First-principles data

| Compound | Case | Theory | Remark | Result |
|---|---|---|---|---|
| gas-phase reaction ZnMe(NHEt) → ZnHMe + HN=CHMe | - | ωB97M-V//PBE0-D3(BJ) | not checked against measurements | molar enthalpy of reaction, Δ_rH_m, at 298 K 99.0 kJ mol⁻¹; Gibbs free energy of reaction at 298 K and 1 bar 59 kJ mol⁻¹; Gibbs free energy of reaction at 500 K and 1 bar 29 kJ mol⁻¹; Gibbs free energy of reaction at 700 K and 1 bar -1 kJ mol⁻¹ |
| zinc blende GeSi | Cu at the Ge position (Cu_Ge) | r2SCAN with HSE06 band edges | a further charge may be stable; this method missed its lab check | upper limit of the stable charge-state range 0.00 e; lowest charge state that is stable -2 e |
| dissociative electron attachment to gas-phase Ga(O)H yielding GaO⁻ + H | - | CCSD(T)//ωB97X-D3(BJ) | not checked against measurements | thermodynamic threshold energy at 0 K 0.44 eV |
| parallel-oriented MoSe2 bilayer during a lateral shift of its top layer from AbA BcB to AbA CaC stacking | P = 1 GPa along the layer normal, ABC notation starting at the bottom, uppercase for anion sites | rev-vdW-DF2 | the same calculation in r2SCAN+rVV10 missed its lab check; sensitive to the choice of valence shells | shear soliton width (Frenkel-Kontorova model) 3.14 nm |
| low-density a-InGaZnO4 (ρ = 4.75 g/cm³) | O atom (bonded to 1 In, 1 Ga and 1 Zn at 1.84 to 2.18 Å), pristine structure from quench run 5 | HSE06 on r2SCAN geometries | such values missed their lab check; a learned potential made the glass | electric quadrupole coupling constant C_Q of the O-17 nucleus 4.73 MHz |
| O3(ads) on Cl-precovered Rh(111) with an Cl areal density of 6.0 × 10^14 cm⁻² | surface cell area 1.01 nm² | rev-vdW-DF2 | an adsorbed state may be short-lived; it may split as it lands | minimum adsorbate–surface O–Rh distance 1.96 Å; longest O-O bond length in the adsorbate 1.43 Å |
| dissociative electron ionisation of isolated W(CF3)F5 to W(CF3)F4⁺ + F + 2e⁻ (cation rearranged) | - | ωB97M-V//ωB97X-D3(BJ) | not checked against measurements | thermodynamic threshold energy at 0 K 13.39 eV |
| diffusion of the Ni vacancy along the (111) twin boundary in MnP-type NiSi | - | RPBE | not checked against measurements | defect segregation energy with respect to bulk NiSi (negative = bound) -0.29 eV |
| am-HfO2 with a surface OH concentration of 6.7 per nm² | N atom (bonded to N and O) of intact adsorbed N2O, surface coverage 0.84 nm⁻² | r2SCAN+rVV10 | one small patch, and a learned potential made the glass | d(N–N) 1.13 Å; N–O bond length 1.18 Å; height above the topmost non-hydrogen atom of the adsorbate-free surface -0.9 Å |
| clean Cu(111) | reaction [C6H6N]* + Hf(MeCp)2Me(OMe) → Me* + [C6H6N]Hf(MeCp)2(OMe) (Hf(MeCp)2Me(OMe) = methoxo(methyl)bis(methylcyclopentadienyl)hafnium) at a full inhibitor layer of aniline (bound by aniline → C6H6N* + ½ H2; 5.4 per nm²), less one molecule per cell,, 1.48 nm² surface unit cell, gas-phase pressure of 10 Pa | transition-state theory on r2SCAN+rVV10 | not checked against measurements; a surface atom is drawn up, over an unknown barrier; the separated products may be too high; with estimated vibrations | activation energy from the local Arrhenius slope for gaseous product desorption at 250 °C 0.91 eV; lg(A/s⁻¹), desorption of the gaseous product, T = 250 °C 19.6; log10 of the rate coefficient for desorption of the gaseous product in s⁻¹ at 250 °C 10.9 |
| BHOH* → BH* + OH* on Ru(0001) | - | harmonic transition-state theory on RPBE//rev-vdW-DF2 | a bond is so stretched that an adsorbate may be little more than its pieces | decadic logarithm of the forward rate coefficient in s⁻¹ at 200 °C -7.3; decadic logarithm of the forward rate coefficient in s⁻¹ at 300 °C -3.9; decadic logarithm of the forward rate coefficient in s⁻¹ at 400 °C -1.5 |
| H adatom on a freestanding InSe monolayer | - | rev-vdW-DF2 | the same atoms are lower as another defect; such values missed their lab check | (0/+1) defect level above the top of the valence band 1.27 eV; donor ionization energy (0/+1) 0.20 eV; vacuum-referenced (+1/0) charge transition level -4.89 eV; acceptor ionization energy (−1/0) 1.47 eV; (−1/0) defect level below the bottom of the conduction band 0.00 eV; vacuum-referenced (0/-1) charge transition level -4.69 eV |
| graphite(0001) surface | one impact of a neutral 42 eV Ar atom, incident along the normal, on a line that passes 0.70 Å from C at the top and 0.72 Å from C at the top, slab at 0 K, at the moment of the greatest force on the projectile | r2SCAN molecular dynamics | one trajectory, not a mean | projectile force F_proj 33.5 eV/Å; projectile distance to the closest carbon atom 1.50 Å; signed depth of the projectile from the uppermost host atom (positive downward) -1.01 Å; projectile kinetic energy 16.09 eV |
| SiMe2Cl2 adsorbed on α-quartz SiO2(0001) with 9.7 geminal silanols per nm² | coverage 0.70 × 10¹⁴ cm⁻², molecular state | rev-vdW-DF2//r2SCAN+rVV10 | the same calculation in r2SCAN+rVV10 missed its lab check | adsorption energy (negative if bound) -0.32 eV |
| a-In-Zn-O (cation ratio In:Zn = 1:3) | Zn atom (bonded to 4 O; 2.69 Å from the defect) (the higher in coupling of 2 such) at an O vacancy holding one H (charge +1; as H on metal; the missing O was bonded to 2 In and 1 Zn; nearest metals Zn at 1.8 Å, In at 2.1 Å, Zn at 2.7 Å, In at 2.7 Å and Zn at 2.9 Å) | LAK on r2SCAN geometries | such values missed their lab check; a learned potential made the glass; includes a lasting rearrangement of the glass | ⁶⁷Zn quadrupolar coupling constant C_Q 16.0 MHz |
| a free-standing (111) film of 5 cation layers cut from non-polar orthorhombic (Pbcn) ZrO2 | indexed on a 5.0 × 5.6 × 5.2 Å cell, with 2 H2O taken up on each face per 48 Å² cell | r2SCAN+rVV10 | not checked against measurements; the Pbcn crystal isn't quite a minimum; it may have no barrier to the lower form; only metastable | ⟨d_M–O⟩ for surface μ_2-O 2.00 Å; mean net Bader charge of surface O coordinated to 2 metal atoms -1.29 e; ⟨d_M–O⟩ for surface μ_3-O 2.13 Å; mean net Bader charge of surface O coordinated to 3 metal atoms -1.36 e; ⟨d_M–OH⟩ for 1-coordinate surface OH 2.02 Å; average Bader charge on surface OH species coordinated to 1 metal atom -0.67 e |